- otherwise H-covered Ge(001)-2×1, reaction SiH2CH3* → SiH* + CH4(g) (elimination from an adsorbed fragment; the group's CH3 leaves with one of its own H atoms) at the two atoms of one dimer (Ge-SiH2CH3 and Ge-H), 2.56 nm² cell: RPBE//r2SCAN+rVV10 (remark: not checked against measurements) activation energy from the start of the reaction path 2.71 eV, reverse barrier from the adsorbed products 1.29 eV, max(Ej − Ei) over all states i and later states j of the reaction path, including the desorbed state 2.79 eV
- SiC (polytype 3C, space group F-43m, dopant Sn, C-site dopant occupancy 3.12%, concentration 1.5×10²¹ cm⁻³), periodic neutral impurities, r2SCAN lattice of the undoped host, spin-orbit coupling neglected: TASK on r2SCAN geometries (remark: not checked against measurements) impurity potential seen by electrons 0.00 eV from EC at a crystal momentum transfer of 1.44 Å⁻¹ (rms matrix element × V_cell) 110 eV Å³
- gas-phase dissociation HfBr(NMe2)⁺ → Hf(NMe2) + Br⁺: ωB97M-V//ωB97X-D3(BJ) (remark: not checked against measurements; includes a large, rough spin-orbit shift) 0 K dissociation energy 9.55 eV
- amorphous InGaZnO_x (In/Ga/Zn molar ratio 4/1/1), Ga atom (neighbours O at 1.82, 1.82, 1.84 and 1.96 Å; nearest metal Zn at 2.95 Å; 2.44 Å from the defect) at interstitial H (charge +1; as a hydroxyl; nearest metals Ga at 2.4 Å, In at 2.7 Å, In at 2.7 Å, Ga at 2.9 Å and Ga at 3.1 Å): LAK on r2SCAN geometries (remark: such values missed their lab check; a learned potential made the glass) C_Q (e²qQ/h) of ⁷¹Ga 23.8 MHz, ηQ 0.39
- β-silicon nitride, Au_Si, charge +1, spin 1, about C1 symmetry, nucleus: Si with 4 N at 1.70 to 1.76 Å, 1.76 Å from the atom with the most spin: PBEsol on HSE06 geometries net spin within the atom's Voronoi cell 0.011 electrons
- isolated neutral Cl–Xe diatomic system, lowest electronic state found, relative to the separated-atom limit: scalar-relativistic Hartree-Fock (remark: not checked against measurements) V(r = 2 Å) 5.559 eV, V(r = 2.2 Å) 2.941 eV, V(r = 2.4 Å) 1.605 eV, V(r = 2.6 Å) 0.904 eV, V(r = 2.8 Å) 0.513 eV
- amorphous InGaZnO_x (In/Ga/Zn molar ratio 1/2/1), In atom (with a share of the trapped electrons; neighbours O at 2.11, 2.13, 2.31 and 2.50 Å; nearest metal In at 2.92 Å; 2.64 Å from the defect) at interstitial H (charge -1; as a hydroxyl; nearest metals In at 2.5 Å, In at 2.6 Å, In at 2.6 Å, Ga at 2.9 Å and In at 3.0 Å): r²SCAN (remark: such values missed their lab check, which had only other elements; a learned potential made the glass; it may ionize in a larger cell; metals trap two of the electrons, and in HSE06 such forms are almost never as stable as charge +1; includes a lasting rearrangement of the glass) indium-115 quadrupolar coupling C_Q 205 MHz, ηQ 0.44
- gaseous GaH3(NMe3), name: trihydrido(trimethylamine)gallium: ωB97M-V without VV10//ωB97X-D3(BJ) (remark: not checked against measurements) isotropic static electronic polarizability 12.2 Å^3
- isolated neutral P–Mn diatomic system, lowest electronic state found, relative to the separated-atom limit: scalar-relativistic ωB97M-V (remark: not checked against measurements) V(r = 1.1 Å) 38.64 eV, V(r = 1.2 Å) 24.73 eV, V(r = 1.3 Å) 15.38 eV, V(r = 1.4 Å) 9.151 eV, V(r = 1.5 Å) 5.147 eV, V(r = 1.6 Å) 2.615 eV
- oxygen vacancy in amorphous In–Ga–O (In:Ga = 1:5), O-site average, CN(O–Ga) = 4: r²SCAN (remark: a learned potential made the glass; not checked against measurements) ΔE relative to the O-site average, q = +2 -0.26 eV
- splitting of Al(OH)F(H₂O)-OAl(OH)₂(H₂O) (Al₂O₃ model cluster) at the Al–O bond by H₂O₂ (its O–O bond remaining unbroken) under aqueous conditions, 3 extra explicit H2O, [etchant] = 1 M, incoming ligand coordinates to the metal first: ωB97M-V/C-PCM//B3LYP-D4 (remark: this method missed its lab check; the change with temperature is unreliable; the metal has fewer neighbors than in many solids, so may react far more easily than its film; the metal may hold too few waters; ωB97M-V's barriers on metals are below measured ones; forms with a further bridge, which can be much lower, were left out) lg(k/s⁻¹) per bond from Eyring theory at 80 °C and c(etchant) = 1 mol/L 4.0
- HfO₂:Nb,N (P21/c monoclinic) with 6.25% cation-site Nb and 3.12% anion-site N, zero pressure, one Hf₃₀Nb₂O₆₂N₂ SQS: r2SCAN+rVV10 mean Z* of Nb 5.86 e, mean Z* of Hf 5.18 e, mean Z* of O -2.60 e, mean Z* of N -3.15 e
- electron-induced heterolytic cleavage CHFClI → CHFI⁺ + Cl⁻ in the gas phase: B2GP-PLYP-D3(BJ)//ωB97X-D3(BJ) (remark: not checked against measurements) 0 K thermochemical limit for the reaction 7.89 eV
- beta-Ga2O3 [C2/m], Pt on Ga's site, on the 4i site with 6 O neighbours at a mean 2.00 Å, with the pure elements as reservoirs: rev-vdW-DF2 with HSE06 band edges (remark: not checked against measurements) formation energy with the Fermi level at midgap 3.52 eV, energetically most favorable charge state, Fermi level halfway between VBM and CBM 1 e
- a-InGaZnO₄ at a low density of 5.24 g/cm³, In atom (bonded to 5 O; to 4 O without the defect; 3.98 Å from the defect) at an O vacancy (charge 0; the missing O was bonded to 1 In and 2 Zn; nearest metals Zn at 1.6 Å, In at 1.8 Å, Zn at 2.1 Å, Zn at 3.8 Å and In at 4.0 Å): r²SCAN (remark: such values missed their lab check, which had only other elements; a learned potential made the glass) indium-115 quadrupolar coupling C_Q 188 MHz, ηQ 0.64
- wurtzite GaN [P63mc], interstitial O, charge 0, atom: N with 1 O at 1.46 Å and 3 Ga at 1.89 to 2.11 Å, 1.5 Å from the defect: PBEsol ΔSCF on r2SCAN geometries (remark: such values missed their lab check) N 1s core-level shift relative to the perfect crystal 0.87 eV
- F interstitial in an amorphous Ga-Zn mixed oxide (Ga:Zn = 1:5 by moles of metal), fluoride site in the -1 state, F bound to 2 Zn (1.95, 2.08 Å), EF at the CB edge, ref. ½F₂: HISS (remark: a learned potential made the glass; not checked against measurements; one site in one model) defect formation energy E^f[X^q] for q = -1 -4.40 eV
- gas-phase dissociation InH2(NMe3)⁻ → InH2⁻ + NMe3: ωB97M-V//ωB97X-D3(BJ) (remark: not checked against measurements) 0 K dissociation energy 0.30 eV
- Si0.5Ge0.5(100)-(2×1), with one H on each dimer atom, C atom (bonded to 2 N, and to Si of the surface) of intact adsorbed 1,3-dimethylimidazol-2-ylidene, coverage 0.82 per nm²: r2SCAN ΔSCF on r2SCAN+rVV10 geometries (remark: not checked against measurements; one random arrangement of the alloy; at best metastable, as a reacted form is lower; a bond of the surface opens; less sure, as electrons probably drifted into a level that the hole pulls down) core-level C 1s binding-energy shift (relative to C bonded to 2 N in gaseous IMe) 1.75 eV, final-state (screening) part of the C 1s shift (relative to C bonded to 2 N in gaseous IMe) -2.04 eV
- cubic RhSi (rhodium silicide) [P2₁3], substrate-free layer, 1.08 nm thick, parallel to the (111) plane, 16-atomic-layer slab, asymmetrically terminated, top ending in Rh and truncated 0.81 Å above the next Si layer, 300 K, J ∥ [101̄]: r²SCAN (remark: not checked against measurements) G_ball/W 2.92 G₀/nm, ballistic conductance per unit cross-sectional area 0.209 ×10¹⁵ S/m², conductance per unit cross section relative to bulk in the ballistic limit 2.13, ratio of electrical conductivity to that of the bulk for a common constant relaxation time 0.999
- amorphous In-Zn oxide (In:Zn = 1:1), In atom (bonded to 5 O at 2.04 to 2.23 Å), defect-free, quenched sample 1: LAK on r2SCAN geometries (remark: such values missed their lab check, which had only other elements; a learned potential made the glass) indium-115 quadrupolar coupling C_Q -215 MHz
- adlayer of HfCp on Si-terminated HfSi(210) (axes b < c < a), 1.07 nm² of surface per periodic cell: optB88-vdW//rev-vdW-DF2 (remark: not checked against measurements; lies above a mixture of thinner and denser layers in rev-vdW-DF2) mean energy of formation per adsorbate from Hf(s), CH₄(g) and H₂(g) at 1.9 per nm² 4.35 eV
- amorphous SiO2 with 1.4 free OH per nm², etch step (*O)2SiF2 + HF(g) → (*O)SiF3 + *OH (HF breaking the Si-O back bond, with a neighbouring group of the surface as the proton's relay; once the site has reacted with 1 HF), at the Si that starts bonded to F at 1.58, F at 1.58, O at 1.59 and O at 1.60 Å, whose 1.60 Å bond breaks, 1.45 nm² cell: r2SCAN+rVV10 (remark: one patch of a glass that a learned potential made; one site of one small amorphous model; the surface is metastable, as it has a lower form) position of the slab's highest filled level prior to reaction, with the vacuum level set to zero -8.13 eV, E_LUMO − E_vac of the slab before reaction -2.26 eV
- ionizing collision of an electron with a free MoF₃Cl₂ molecule producing MoF₃Cl + Cl⁺ + 2e: ωB97M-V//ωB97X-D3(BJ) (remark: not checked against measurements) 0 K thermochemical limit for the reaction 15.31 eV